Computed values

## Ti3Pt2PdZn2Al in Amm2, neutral vacant platinum site (VPt), 27-atom cell, from the pure elements
BEEF-vdW results
remark: doubtful: it includes the strain energy of another functional's geometry
formation enthalpy: 3.4 eV

## V6RhCo in Pm-3, neutral vacant cobalt site (Va_Co), 32-atom cell, from the pure elements
HSE06 results
remark: doubtful: it includes the strain energy of another functional's geometry
formation enthalpy: 3.7 eV